DFT results

## BaZnAsF (P4/nmm)
DD-r²SCANH with spin-orbit coupling results
DD-r2SCANH minimum direct gap minus fundamental gap: 0.00 eV

## ScB3O6 (Ibam)
DD-r²SCANH results
DD-r2SCANH minimum direct gap minus fundamental gap: 0.00 eV

## In2ZrSe3 (P21/m)
DD-r²SCANH with spin-orbit coupling results
DD-r2SCANH minimum direct gap minus fundamental gap: 0.05 eV

## BaV2O6 (C222)
DD-r²SCANH with spin-orbit coupling results
DD-r2SCANH minimum direct gap minus fundamental gap: 0.06 eV

## potassium trithiostannate (P-1)
DD-r²SCANH with spin-orbit coupling results
DD-r2SCANH minimum direct gap minus fundamental gap: 0.00 eV

## NaTa3O8 (P21/c)
DD-r²SCANH with spin-orbit coupling results
DD-r2SCANH minimum direct gap minus fundamental gap: 0.07 eV

## vanadium antimonate (I41/amd)
DD-r²SCANH with spin-orbit coupling results
DD-r2SCANH minimum direct gap minus fundamental gap: 0.00 eV

## c-boron nitride
DD-r²SCANH results
DD-r2SCANH minimum direct gap minus fundamental gap: 4.89 eV

## spinel CuInSnS4 (Imma)
DD-r²SCANH with spin-orbit coupling results
DD-r2SCANH minimum direct gap minus fundamental gap: 0.16 eV

## KMgH3 (Pm-3m)
DD-r²SCANH results
DD-r2SCANH minimum direct gap minus fundamental gap: 2.36 eV

## CaTa2N4 (Cmcm)
DD-r²SCANH with spin-orbit coupling results
DD-r2SCANH minimum direct gap minus fundamental gap: 0.48 eV

## Ba3Ge2P4 (P21/c)
DD-r²SCANH with spin-orbit coupling results
DD-r2SCANH minimum direct gap minus fundamental gap: 0.10 eV

## bismuth niobate (P-1)
DD-r²SCANH with spin-orbit coupling results
DD-r2SCANH minimum direct gap minus fundamental gap: 0.01 eV

## K2NaAs (P63/mmc)
DD-r²SCANH with spin-orbit coupling results
DD-r2SCANH minimum direct gap minus fundamental gap: 0.00 eV

## Mg2HgS3 (Cmc21)
DD-r²SCANH with spin-orbit coupling results
DD-r2SCANH minimum direct gap minus fundamental gap: 0.00 eV

## ordered In1.5Al0.5O3 (R-3)
DD-r²SCANH with spin-orbit coupling results
DD-r2SCANH minimum direct gap minus fundamental gap: 0.15 eV

## sodium hexatitanate (C2/m)
DD-r²SCANH results
DD-r2SCANH minimum direct gap minus fundamental gap: 0.00 eV

## KTa3O8 (P21/c)
DD-r²SCANH with spin-orbit coupling results
DD-r2SCANH minimum direct gap minus fundamental gap: 0.10 eV

## iron diboride (Pnma)
DD-r²SCANH results
DD-r2SCANH minimum direct gap minus fundamental gap: 0.28 eV

## T2-MgAl2C2 (P-3m1)
DD-r²SCANH results
DD-r2SCANH minimum direct gap minus fundamental gap: 1.34 eV

## ScInS3 (Cmc21)
DD-r²SCANH with spin-orbit coupling results
DD-r2SCANH minimum direct gap minus fundamental gap: 0.09 eV

## Rb2DyP5O15 (Cc)
DD-r²SCANH results
remark: 4f levels left out
DD-r2SCANH minimum direct gap minus fundamental gap: 0.09 eV

## CsAcNb2O7 (P4/mmm)
DD-r²SCANH with spin-orbit coupling results
DD-r2SCANH minimum direct gap minus fundamental gap: 0.15 eV

## ordered Ta0.25Nb0.75VO5 (Pm)
DD-r²SCANH with spin-orbit coupling results
DD-r2SCANH minimum direct gap minus fundamental gap: 0.04 eV

## ordered CdTe0.25Se0.75 (P-43m)
DD-r²SCANH with spin-orbit coupling results
DD-r2SCANH minimum direct gap minus fundamental gap: 0.00 eV

## beryllium nitride (Ia-3)
DD-r²SCANH results
DD-r2SCANH minimum direct gap minus fundamental gap: 0.00 eV

## chalcopyrite magnesium silicon arsenide
DD-r²SCANH with spin-orbit coupling results
DD-r2SCANH minimum direct gap minus fundamental gap: 0.00 eV

## Zn2Al2S5 (P21)
DD-r²SCANH with spin-orbit coupling results
DD-r2SCANH minimum direct gap minus fundamental gap: 0.00 eV

## icosahedral boron arsenide (B6As)
DD-r²SCANH with spin-orbit coupling results
DD-r2SCANH minimum direct gap minus fundamental gap: 0.13 eV

## β-NaFeO2-type zinc germanium nitride
DD-r²SCANH with spin-orbit coupling results
DD-r2SCANH minimum direct gap minus fundamental gap: 0.00 eV

## Cu3Ta7O19 (P63/m)
DD-r²SCANH with spin-orbit coupling results
DD-r2SCANH minimum direct gap minus fundamental gap: 0.16 eV

## orthorhombic CaZrO3 (Pnma)
DD-r²SCANH with spin-orbit coupling results
DD-r2SCANH minimum direct gap minus fundamental gap: 0.00 eV